Computed values

When CaSc<sub>2</sub>NbO<sub>6</sub> (R32) is calculated with DFT (PBE), the cell parameter a is 5.647 Å, the lattice constant c is 13.82 Å, the density ρ is 4.161 g/cc and the average nearest-neighbor distance is 2.000 Å.
When AgSbPCl (Pm) (at 1.5 GPa) is calculated with DFT (PBE), the mean density of states in a window of roughly ±0.2 eV centred on E<sub>F</sub> is 0.187 states/eV per atom.
We ran EAM (force field) on W<sub>3</sub>Ni<sub>2</sub>Al<sub>4</sub> (C222) (remark: without LO-TO splitting) and found that its highest Γ-point phonon frequency is 317 cm⁻¹.
We ran DFT-LDA on Sn<sub>4</sub>S<sub>2</sub>TeSe (Pm) and found that its direction-averaged hole mass m<sub>h</sub> (harmonic mean) is 0.909 m_e.
We ran HSE06@PBE on Ga<sub>3</sub>AlAs<sub>3</sub>Sb (Cm) (-1.6% strain applied along the [001] axis) and found that its computed energy gap is 1.13 eV.
When a 2D sheet of Bi<sub>2</sub>InSbSe<sub>6</sub> is calculated with r2SCAN+D3(BJ) (remark: doubtful), the CBM depth below vacuum is 4.65 eV.
When MgGd4Ga12 (Im-3m) is calculated with PBE+U, the maximum local spin moment is 6.930 μB.
We ran DFT (PBE) on Cs<sub>2</sub>FBr (P4/mmm) and found that its lowest optical phonon frequency at Γ (imaginary shown as negative) is -61.15 cm⁻¹, its direction-averaged optical dielectric constant is 2.795, its static refractive index n(0) averaged over directions is 1.672 and its linear birefringence (e-ray index minus o-ray index) is -0.003.